{"compound": "m-ZrO₂(1̄11) hydroxylated with 4.5 bridging OH nm⁻²", "system": "reaction [C2H3O2]* + Hf(NMe2)4 → NMe2* + [C2H3O2]Hf(NMe2)3* (Hf(NMe2)4 = tetrakis(dimethylamido)hafnium) at a full inhibitor layer of acetic acid (bound by AcOH + OH* → C2H3O2* + H2O; 4.5 per nm²), less one molecule per cell,, slab cell with a surface area of 1.33 nm²", "method": "r²SCAN+rVV10", "remark": "an unconfirmed saddle", "Bader charge of the reacting Zr atom at the transition state [e]": 2.63, "Bader charge of the reacting O atom at the transition state [e]": -1.32, "Bader charge of the reacting Hf atom at the transition state [e]": 2.48, "Bader charge of the reacting N atom at the transition state [e]": -1.21}